Within PBEsol, wurtzite AlN with Zn on 8.33% of the cation sites and O on 8.33% of the anion sites (stress-free, one quasi-random Al44Zn4N44O4 cell, uniform polarization reversal through the layered hexagonal structure) (remark: not checked against measurements) is found to have a switching barrier of 195.8 meV per formula unit and an energy of the reversed state relative to the start, with the dopants left in place of 7.2 meV per formula unit.

Within PBEsol, GaN (wurtzite), In content 33.3% of cation sites (+2% biaxially strained (0001) film, disorder represented by a single Ga32In16N48 SQS, concerted polarization flip through the flat-layered hexagonal structure) (remark: not checked against measurements) is found to have a switching barrier of 409.1 meV per formula unit, an energy of the reversed state relative to the start, with the dopants left in place of 0.2 meV per formula unit and a spontaneous polarization (half the charge switched along c) of 116.3 μC/cm².

substoichiometric polar Pca2_1 HfO2 with uncompensated oxygen vacancies occupying 3.12% of the O sublattice ((001) film at 0% biaxial strain, Hf32O62 cell, uniform polarization reversal with the polar and spacer layers swapping roles) was studied in HSE06 on r2SCAN+rVV10 geometries (remark: not checked against measurements), where its switching barrier equals 77.5 meV per formula unit.

polar orthorhombic (Pca21) HfO2 with Te on 6.25% of the cation sites (stress-free, one quasi-random Hf30Te2O64 cell, uniform polarization reversal with the polar and spacer layers swapping roles) was studied in LDA (remark: not checked against measurements), where its switching barrier equals 131.9 meV per formula unit, its energy of the reversed state relative to the start, with the dopants left in place equals 0.0 meV per formula unit and its spontaneous polarization (half the charge switched along c) equals 52.5 μC/cm².

Within r2SCAN, polar o-Hf0.5Zr0.5O2 with 6.25% of the cations replaced by Sc and 1.56% of the O sites left vacant as compensation (0% biaxially strained (001) film, disorder represented by a single Hf15Zr15Sc2O63 SQS, concerted polarization flip along the tetragonal pathway) (remark: not checked against measurements) is found to have a switching barrier of 50.5 meV per formula unit, an energy of the reversed state relative to the start, with the dopants left in place of 6.5 meV per formula unit and a spontaneous polarization (half the charge switched along c) of 48.4 μC/cm².

Within HSE06 on r2SCAN+rVV10 geometries, polar o-ZrO2 with 3.12% of the cations replaced by Ba and 1.56% of the O sites left vacant as compensation ((001) film, -1% biaxial strain, Zr31BaO63 SQS cell, homogeneous polarization switching with polar and spacer layers interchanged) (remark: not checked against measurements) is found to have a switching barrier of 54.4 meV per formula unit.

polar orthorhombic (Pca21) Hf0.5Zr0.5O2 with Be on 3.12% of the cation sites and compensating vacancies on 1.56% of the O sites (stress-free, one quasi-random Zr16Hf15BeO63 cell, uniform polarization reversal with oxygen crossing the cation planes, through Pbcm) was studied in LDA (remark: not checked against measurements), where its switching barrier equals 141.6 meV per formula unit, its energy of the reversed state relative to the start, with the dopants left in place equals 0.7 meV per formula unit and its spontaneous polarization (half the charge switched along c) equals 70.9 μC/cm².

Within HSE06 on r2SCAN+rVV10 geometries, AlN (wurtzite), Sc content 33.3% of cation sites (-2% biaxially strained (0001) film, disorder represented by a single Al32Sc16N48 SQS, concerted polarization flip through the flat-layered hexagonal structure) (remark: not checked against measurements) is found to have a switching barrier of 374.9 meV per formula unit.